DFT results

At the B3LYP-D4/C-PCM with no outer waters level, [MoO₂(C₂H₄NO₂)(C₂H₅NO₂)(OH)] (solvent: water) (distorted octahedral, singlet, ligand bound by 1 amine N and 2 carboxyl O, protonated at amine N; ligand, in any protonation state: glycinate) shows a shortest Mo–O bond distance to the ligand's carboxyl O of 2.060 Å, a longest bond distance between Mo and a carboxyl O of the ligand of 2.296 Å, a Mo-N(amino) bond length of 2.347 Å, a shortest bond length from Mo to oxo of 1.707 Å, a longest bond length from Mo to oxo of 1.719 Å and a molybdenum–hydroxide bond length of 1.887 Å.